Computed values

According to DFT-HSE06, Ag2BeGeSe4 in I-4 has a κ_L along a at 300 K (HSE06, BTE) of 1.23 W/mK, a lattice thermal conductivity along the b axis at 300 K from the Boltzmann transport equation with HSE06 of 1.23 W/mK, a phonon thermal conductivity along c at 300 K from Boltzmann transport calculations with the HSE06 hybrid functional of 0.93 W/mK, a phonon mean free path at 50% cumulative lattice thermal conductivity at 300 K (BTE, HSE06) of 33.4 nm, an average lattice thermal conductivity without isotope scattering at 300 K from the Boltzmann transport equation using HSE06 of 1.14 W/mK and a Γ_4ph/Γ_total of heat-carrying modes (300 K, BTE, HSE06) of 25.2 %. At the r²SCAN+U level, CuPtF6 in P-1 (remark: the magnetic order is undecided) shows a maximum local moment m_max of 0.82 μ_B, a saturation magnetic polarisation J_s of 0.12 T and a FM stabilisation energy against the most favourable competing order of 0.0 meV per magnetic atom. At the r²SCAN, with HSE06's ε∞ level, perovskite GdScO3 shows a max. Gamma-point phonon frequency (incl. LO/TO splitting) of 697 1/cm and a zero-frequency birefringence of 0.69. According to r²SCAN+rVV10, the (100) surface of CuIn2Se4 in I-4 has a surface energy σ of 0.46 J/m2. At the r²SCAN+D4 level, the (01-15) surface of BiSb in R3m shows a surface energy σ of 0.42 J/m2. According to the Boltzmann equation for a metal (r²SCAN, scaled by Ziman's formula, with PBEsol's spin-orbit correction), HfRe in Pm-3m has a ρ_ph(77 K) from Ziman's formula (r2SCAN, with any SOC correction) of 1.08 μΩ·cm. At the phonons alone in r²SCAN, at 300 K level, InNbS2 in P-6m2 shows a r2SCAN electron mean free path at 300 K, including any spin-orbit correction of 5.4 nm and a phonon-limited electrical resistivity at 300 K of 70.88 μΩ·cm. At the r²SCAN+rVV10 level, ScNbNi2Sn2 in R3m shows a formation energy from the elements of -0.59 eV atom⁻¹. At the r²SCAN+U level, Pb5Ti5O14 in P1 shows a theoretical density of 7.41 g/cm3 and a formation energy ΔE_cp relative to the most competing phases of 108 meV/atom. At the r²SCAN+rVV10 level, the (10-3) surface of TlBiP2Se6 in P2_1/c shows a surface energy σ of 0.32 J/m2. According to DFT-r2SCAN, ScTe5 in P-1 (temperature: 300, grain: 50) has a lattice thermal conductivity κ_L in the c direction at 300 K from the phonon BTE with the r2SCAN functional of 0.57 W/mK and a fraction of bulk lattice thermal conductivity retained at a grain size of 50 nm at 300 K (r2SCAN) of 81.6 %. According to DFT-r2SCAN, Mg5(PO4)3F in P6_3/m has a shear modulus G of 63 GPa and a Young's modulus of 160 GPa. At the Boltzmann equation in r²SCAN level, CdZnGe2P4 in I-4 shows a fractional contribution of intermode tunnelling to κ_ph at T = 300 K from the phonon Boltzmann equation in r2SCAN of 0.42 %, a lattice thermal conductivity anisotropy ratio κ_max/κ_min at 300 K (BTE, r2SCAN) of 1.02, a lattice thermal conductivity along the least conductive direction at 300 K (BTE, r2SCAN) of 19.09 W/mK, a ⟨Γ/ω⟩ (phonon BTE, r2SCAN, 300 K) of 0.67 % and a direction-averaged lattice contribution to the thermal conductivity at 300 K from Boltzmann transport theory at the r2SCAN level of 19.28 W/mK. At the DFT-r2SCAN level, Ca3CdS4 in P-43m shows an average volume per atom of 29.6 Å³ per atom. According to r²SCANh, Dy(OH)2Br in P21/m has a formation energy from the elements of -2.23 eV atom⁻¹. At the PBEsol with the coupling to phonons level, HoS in Fm-3m shows a γ of 3.18 mJ/(mol K²). At the r²SCAN+U level, MgMn2O4 in I41/amd shows a theoretical density of 4.30 g/cm3 and a formation energy ΔE_cp relative to the most competing phases of -5 meV/atom. According to AMSET without the carriers' screening of phonons (r²SCAN's bands fitted to HSE06's, with spin-orbit coupling), AgZn2InS4 in I-42m has an n-type carrier mobility at 900 K computed with AMSET of 54 cm²/(V s), an AMSET-calculated power factor (PF) at 900 K, maximised over electron concentration of 4.7 μW/(cm K²), a Seebeck coefficient calculated with AMSET at 900 K and an electron concentration of 10¹⁹ cm⁻³ of -233 μV K⁻¹, a maximum n-type thermoelectric figure of merit at 900 K for an assumed κ_L of 0.33, a μ_e (AMSET, 900 K, second-best axis) of 53 cm²/(V s) and a polar optical phonon scattering rate of electrons in the pure crystal at 900 K of 138.7 per ps. According to DFT-r2SCAN, Ag3Sb in Pmmn has an rms electron velocity at the Fermi level of 6.38 10⁵ m/s, an unscreened plasma frequency along a of 3.64 eV, an ω_p,b of 3.23 eV and an intraband plasma frequency for c-axis polarisation of 3.02 eV. According to DFT-HSE06, Ca2TmSbO6 in R-3 (remark: 4f levels left out) has a calculated band gap E_g of 5.80 eV. According to DFT-r2SCAN, HgCrO4 in Cmcm has a calculated band gap E_g of 1.74 eV. At the DFT-r2SCAN level, InSiO3 in P-31m shows a shear modulus G of 60 GPa and a Young's modulus of 155 GPa. At the DFT-r2SCAN level, Sc2RuAg3 in P4/mmm shows a net magnetic moment μ of 0.00 Bohr magnetons per atom. At the DFT-r2SCAN level, the (001) surface of ZrFe3Ge2 in Pmmn shows a surface energy σ of 1.95 J/m2.